Within DFT (PBE), V_As (q = 0) in Al2 As1 P1 (R3m) (biaxially strained by +1.2% in the (0001) plane ({111} in cubic notation), cell of 52 atoms, elemental reference states) (remark: doubtful: it includes the strain energy of another functional's geometry) is found to have a defect formation energy of 3.9 eV. Within PBE+D4, In_i (q = 0) in Ga3 In1 Se2 Te2 (P3m1) (32 atoms per supercell, pure elements as reference) (remark: doubtful: it includes the strain energy of another functional's geometry) is found to have a defect formation energy of 1.5 eV. Within PET-OMAD-S (machine-learned potential), H_i (q = 0) in rock-salt ScN (Fm-3m) (32-site supercell, μ_Sc at the Sc-rich limit) is found to have a defect formation energy of 0.8 eV. Li_i (q = 0) in Ga2 S2 Se1 (Cc) (30 atoms per supercell, pure elements as reference) was studied in PET-OMat-S (machine-learned potential), where its defect formation energy equals -1.6 eV. Within PBE+D4, V_S (q = 0) in La1 Rb1 S2 (R-3m) (-2% biaxial (0001) strain, 28-atom supercell, elemental reference states) (remark: doubtful: it includes the strain energy of another functional's geometry) is found to have a defect formation energy of 5.0 eV. Within DFT (PBEsol), V_Ti (q = 0) (site 1 of 2) in Ba1 O9 Sr2 Ti3 (P-3m1) (30 atoms per supercell, pure elements as reference) is found to have a defect formation energy of 15.3 eV. V_Al (q = 0) in Al3 Ga1 Mg2 O8 (R-3m) (28 atoms per supercell, pure elements as reference) was studied in r2SCAN+D3(BJ) (remark: doubtful: it includes the strain energy of another functional's geometry), where its defect formation energy equals 12.7 eV. Within DFT (PBEsol), Zr_Ge (q = 0) (site 2 of 2) in Ge2 Hf1 O8 Zr1 (I-4m2) (36 atoms per supercell, pure elements as reference) (remark: doubtful) is found to have a defect formation energy of -2.8 eV. Within DFT-LDA, a neutral Si vacancy (next to 1 Ge and 3 Si) in SiGe (Cm) (36-atom cell, Ge-rich) (remark: doubtful: it includes the strain energy of another functional's geometry) is found to have a defect formation energy of 3.1 eV. Within DFT (PBEsol), Ga_i (q = 0) in wurtzite GaN ((0001) biaxial strain ε = +1%, 36-atom cell, N-rich limit) is found to have a defect formation energy of 9.3 eV. A neutral P-on-Ga antisite (site 5 of 5) in Ga5AlP6 (P1) (24-atom cell, from the pure elements) was studied in RPBE (remark: doubtful: it includes the strain energy of another functional's geometry), where its defect formation energy equals 2.7 eV. Within DFT (PBEsol), V_O (q = 0) (site 3 of 4) in Cd1 O4 Zn3 (P3m1) (32 atoms per supercell, pure elements as reference) is found to have a defect formation energy of 1.9 eV. Within r2SCAN meta-GGA, a neutral O interstitial in ZnAl2S4 (Fd-3m) (28-atom cell, from the pure elements) (remark: doubtful) is found to have a defect formation energy of -0.6 eV. As_i (q = 0) in Al2 As1 Sb1 (P3m1) (36 atoms per supercell, pure elements as reference) was studied in r2SCAN meta-GGA (remark: doubtful: it includes the strain energy of another functional's geometry), where its defect formation energy equals 2.3 eV. H_i (q = 0) in ferroelectric orthorhombic HfO2 (24-site supercell, μ_Hf at the Hf-rich limit) was studied in r2SCAN meta-GGA, where its defect formation energy equals 3.2 eV. Si_Sn (q = 0) (next to 2 Ge and 2 Si) in Ge10 Si3 Sn3 (Imm2) (32 atoms per supercell, pure elements as reference) was studied in DFT (PBE), where its defect formation energy equals 0.1 eV.